Calculated properties

DFT-PBEsol gives YAl2InN4 in C2/m a crystal density of 6.009 g/cc, a mean nearest-neighbor separation of 2.121 Å, a lattice constant a of 10.46 Å, a b lattice parameter of 3.140 Å, a lattice parameter c of 5.361 Å and a β angle of the conventional unit cell of 99.98 deg.
BLYP gives the gamma-cuprous iodide(110) surface in F-43m (6.3 Å thick film) an electron affinity (EA) of 3.03 eV. In the lab, CuI (F-43m) shows an electron affinity of 3 eV.
vdW-DF2 predicts that La₄NiGa₃ in Pmm2 has an electronic density of states near the Fermi level (within about 0.4 eV) of 1.047 states/eV per atom.
AM05 gives H-phase Ti₂AlN an electronic density of states near the Fermi level (within about 0.4 eV) of 0.439 states/eV per atom.
DFT-PBEsol predicts that Cr₄AgZnTe₂Se₆ in R3m has a formation energy of -0.37 eV atom⁻¹.
DFT-PBEsol gives Zr₃Ta₂C₅ in C2/m a bulk modulus of 279 GPa.
mBEEF predicts that the neutral Cr_{P} defect (site 1 of 3) in La₂CrIr₃P₄ in P-4m2 (cell size N_atoms = 30) (remark: not the ground state) has an electronic density of states near the Fermi level (within about 0.4 eV) of 0.415 states/eV per atom, a spin polarisation of the electronic states near the Fermi level of 4.68 %, a M_tot per cell of 11.1 Bohr magnetons and a max. atomic spin moment ms of 3.162 Bohr magnetons.
hybrid DFT (HSE06) predicts that the neutral Vac_{Si} defect in SnGeSi₂O₈ in P-4 (48-site supercell, all Δμ = 0 relative to the elemental phases) (remark: doubtful: it includes the strain energy of another functional's geometry) has a ΔEf of 16.19 eV.
MACE-MPA-0 (machine-learned potential) predicts that the Mg₂La₃Au₃Sn(010) surface in Amm2 (6.5 Å thick film) has a surface formation energy of 0.94 J/m².
MACE-MPA-0+D3(BJ) (machine-learned potential) predicts that zinc selenogallate in Fd-3m has a volume per atom of 21.6 Å³ per atom.
DFT (LDA) gives Ag substituting for Ga in wolframite-type GaTaO4 in P2/c (1 in 4) (remark: doubtful: it includes the strain energy of another functional's geometry) a substitution energy of 6.03 eV.
DFT (r2SCAN) predicts that a (110) film of Sc2PdCu2 (about 12 Å thick (on the ordered crystal's own axes), with Ag for the outermost Cu) has an E_vac − EF of 4.03 eV.
BEEF-vdW predicts that Sc₃MnC₃ in Cmcm has an electronic density of states near the Fermi level (within about 0.4 eV) of 0.564 states/eV per atom.
PBEsol+DMFT predicts that Cr4Rh4Ni5 in I4/m has a calculated band gap Eg of 0.00 eV.
r2SCAN+rVV10 gives the neutral I_{Te} defect (site 3 of 7) in As₅Te₇I in P1 (26-site supercell, all Δμ = 0 relative to the elemental phases) (remark: doubtful: it includes the strain energy of another functional's geometry) a ΔEf of 0.09 eV.
rev-vdW-DF2 predicts that the Pt_{Ag} defect (next to 2 Ag, 4 Al and 6 Zn) in Ag₃Zn₄Al₂ in C2/m (site fraction 1/12) (remark: doubtful: it includes the strain energy of another functional's geometry) has a substitution energy of -1.56 eV.
PET-MAD-S 1.6 (machine-learned potential) predicts that Pt₄PdAu in P4/mmm has a volume per atom of 15.7 Å³ per atom.
DFT (r2SCAN) predicts that Al6As5Se in C2/m has a formation energy of -0.36 eV atom⁻¹.
hybrid DFT (HSE06) gives the (10-10) surface of Ca2LaGa6 in P6/mmm (12.7 Å film) a calculated band gap Eg of 0.00 eV.
DFT (LDA) gives C substituting for N (site 7 of 8) in In5Ga3N8 in Pm (1 in 16) a calculated energy gap between occupied and unoccupied states of 0.000 eV.
DFT (LDA) predicts that the neutral Vac_{Zn} defect in Ba₂MnZn₂As₂O₂ in I4/mmm (cell size N_atoms = 36) has an electronic density of states near the Fermi level (within about 0.4 eV) of 0.154 states/eV per atom, a spin polarisation of the electronic states near the Fermi level of 40.29 %, a M_tot per cell of 18.29 Bohr magnetons and a max. atomic spin moment ms of 3.999 Bohr magnetons.
DFT (r2SCAN) gives the (001) surface of RbNaZnS2 in C2/c (10.6 Å film) a surface formation energy of 0.33 J/m².
DFT-PBEsol predicts that the neutral Vac_{Ge} defect (site 1 of 12) in SnGe₆Si in Cm (32-site supercell, all Δμ = 0 relative to the elemental phases) has a ΔEf of 1.85 eV.
BLYP predicts that the (11-20) surface of Pb2CdSeTe2 in P3m1 (4.4 Å film) has an electron affinity (EA) of 3.56 eV.
optB88-vdW predicts that a (101) film of HfPt2 (about 13 Å thick ({301} on the underlying tetragonal axes), with Pd for the outermost Pt) has an E_vac − EF of 4.61 eV.
DFT (r2SCAN) gives the N_{O} defect (site 1 of 3) in SnGa₂O₄ in Ama2 (site fraction 1/24) a substitution energy of 4.36 eV.
DFT (LDA) predicts that a neutral Y vacancy in YZrSb in I4/mmm (30-atom cell, from the pure elements) (remark: doubtful: it includes the strain energy of another functional's geometry) has a ΔEf of 3.02 eV.
DFT (r2SCAN) predicts that a neutral Pt vacancy (site 3 of 4) in Zr2FePt9 in P4/mmm (24-atom cell, from the pure elements) (remark: not the ground state) has a ΔEf of 2.16 eV.
DFT (r2SCAN) predicts that the neutral Vac_{Ti} defect in YTiNO₂ in I2₁2₁2₁ (40-site supercell, all Δμ = 0 relative to the elemental phases) has a ΔEf of 8.48 eV.
mTASK predicts that the Re_{Zr} defect in reidite (zirconium(IV) silicate) (site fraction 1/8) has a M_tot per cell of 0.992 Bohr magnetons and a max. atomic spin moment ms of 0.896 Bohr magnetons.
PBEsol+SOC gives the neutral Liᵢ defect in CsNaPb₂Br₆ in R3 (cell size N_atoms = 30) (remark: doubtful: the moment doesn't fit the electron count, so bands are partly filled on this k-mesh) a M_tot per cell of 0.720 Bohr magnetons, a max. atomic spin moment ms of 0.180 Bohr magnetons and a magnitude of the largest atomic orbital magnetic moment of 0.061 Bohr magnetons.
hybrid DFT (HSE06) predicts that the F_{O} defect (site 1 of 4) in pseudolyonsite (copper(II) orthovanadate) (site fraction 1/16) (remark: not the ground state) has a calculated energy gap between occupied and unoccupied states of 1.280 eV, a M_tot per cell of 5 Bohr magnetons and a max. atomic spin moment ms of 0.762 Bohr magnetons.